[r²SCAN+U] barium nickel tin oxide BaNi2Sn2O7 in I4/mmm: isochoric specific heat at 298 K = 0.397 J/(g K)
[r²SCAN+rVV10] bismuth aluminum selenide BiAl2Se4 in P4/nnc, at 600 K: lattice thermal conductivity within one 100 nm grain (a) = 0.84 W/(m K), lattice thermal conductivity within one 100 nm grain (b) = 0.84 W/(m K), lattice thermal conductivity within one 100 nm grain (c) = 1.9 W/(m K)
[r²SCAN+rVV10] BaSnOTe in Pnma, at 300 K: frequency below which heat is carried (50%) = 34 cm-1, frequency below which heat is carried (90%) = 93 cm-1
[HSE06 + SOC] chalcopyrite AgInSe2: undoped Seebeck coefficient with scattering by density of states (600 K) = -756 μV/K, undoped Seebeck coefficient with scattering by density of states (900 K) = -499 μV/K